Simulation summary

We ran r2SCAN on Y5Co2Sb in Fmmm and found that its E_f is -0.40 eV per atom.
We ran r2SCAN on Rh3Mg2Si in #65 and found that its E_f is -0.77 eV per atom.
When Ni9WSb2 in #123 is calculated with r2SCAN, the E_f is -0.04 eV per atom.
When MgNaFr2F6 in #225 is calculated with r2SCAN, the E_f is -2.89 eV per atom.
We ran r2SCAN+rVV10 on C16H26Cl2N2O16 in #2 and found that its E_f is -0.37 eV per atom.
When Mo6V3Ta in #2 is calculated with r2SCAN, the E_f is -0.10 eV per atom.
When C10H13N3O6 in #1 is calculated with r2SCAN+rVV10, the E_f is -0.48 eV per atom.
When Zn4Sr3Ge2 in #12 is calculated with r2SCAN, the E_f is -0.48 eV per atom.
When RhSrNaH6 in #216 is calculated with r2SCAN, the E_f is -0.58 eV per atom.
When Ni5ScSi2 in #71 is calculated with r2SCAN, the E_f is -0.57 eV per atom.
We ran r2SCAN on Rh5MnV4 in #123 and found that its E_f is -0.42 eV per atom.
When ZnY3Te2 in #71 is calculated with r2SCAN+rVV10, the E_f is -1.15 eV per atom.